First-principles data

compound; symmetry; system; functional; remark; result
Au (111)/ZnRh2O4 (111); -; -; r²SCAN+rVV10 with HSE06 band edges; this method failed a lab check: a barrier's change between two metals on one substrate; "φBn 1.78 eV; φBp 1.15 eV"
Cs3NaGe9; P4; -; HSE06; -; calculated band gap 1.51 eV
Co2MnSi (111)/hexagonal ZnS (0001)A [4H polytype]; -; -; r²SCAN+rVV10; this method failed a lab check: work of separation; interfacial work of separation 2.35 J/m²
SrZnF4 (001)/rhombohedral LaAlO3 (01-12); -; -; r²SCAN+rVV10; -; minimum interfacial distance 1.82 angstrom
In0.3125Ga0.6875As0.25Sb0.75/In0.5625Al0.1875Ga0.25As0.4375Sb0.5625, (001) orientation, at the in-plane lattice constant of GaSb; -; -; HSE06 with spin–orbit coupling; -; "Ec(second layer) - Ec(first layer) 0.0241 eV; Ev(first layer) - Ev(second layer) 0.181 eV; calculated energy gap of the first layer 0.313 eV; calculated energy gap of the second layer 0.518 eV"
P-3m1 SrMg2Sb2(0001) on Pnma SrCaGe(001); -; -; r²SCAN+rVV10; -; "interfacial work of separation 1.19 J/m²; minimum interfacial distance 2.52 angstrom; potential step due to the interface dipole 0.796 eV"
AlSb (110)/CsF (100); -; -; r²SCAN+rVV10; -; "interfacial work of separation 0.128 J/m²; minimum interfacial distance 3.97 angstrom; potential step due to the interface dipole 0.0671 eV"
Fm-3m NaF(100) on P63/mmc BN(0001); -; -; r²SCAN+rVV10 with HSE06 band edges; -; "Ev(film) - Ev(substrate) -1.98 eV; Ec(film) - Ec(substrate) 1.34 eV"
TlI (010)/InSe (0001) (P-6m2); -; -; r²SCAN+rVV10; -; "interfacial work of separation 0.267 J/m²; minimum interfacial distance 3.65 angstrom; potential step due to the interface dipole -0.0563 eV"
chalcopyrite CaGeN2; -; partner: Ag(111), face: (0 0 1); a learned potential, on a structure that it relaxed and DFT didn't; -; "Wad on Ag(111) (MLIP energies and geometry, not DFT-relaxed) 1.14 J/m²; Wad/W_coh with Ag(111) (MLIP energies and geometry, not DFT-relaxed) 0.47; γ_int with Ag(111) (MLIP energy and relaxation, not DFT-relaxed) 2.11 J/m²"
Fm-3m NaF(100) on Fm-3m K2PtCl6(100), fit 2; -; -; r²SCAN+rVV10; -; "interfacial work of separation 0.201 J/m²; minimum interfacial distance 2.72 angstrom; potential step due to the interface dipole -0.702 eV"
TiN (001) bonded to ZnF2 (100) (rutile structure); -; -; r²SCAN+rVV10; this method failed a lab check: a work of adhesion's change between two substrates; "interfacial work of separation 1.11 J/m²; work of adhesion Wad (at most 2γ_metal) 1.11 J/m²; wetting angle θ 112 degrees"
I41/a CaMoO4(001) on P21/c TaON(100); -; -; r²SCAN+rVV10 with HSE06 band edges; -; "Ev(film) - Ev(substrate) -2.07 eV; Ec(film) - Ec(substrate) -0.324 eV"
Ir2HfIn; I4/mmm; -; r2SCAN; -; magnetization M 0.00 μB per atom
ScS (100)/ZrC (100); -; -; r²SCAN+rVV10; -; "interfacial work of separation 1.16 J/m²; minimum interfacial distance 2.30 angstrom; contact potential -1.17 eV"
Cs2O (10-14)/LiH (100) heterojunction, fit 2; -; -; r²SCAN+rVV10 with HSE06 band edges; -; "Ev(film) - Ev(substrate) 0.653 eV; Ec(film) - Ec(substrate) -1.04 eV"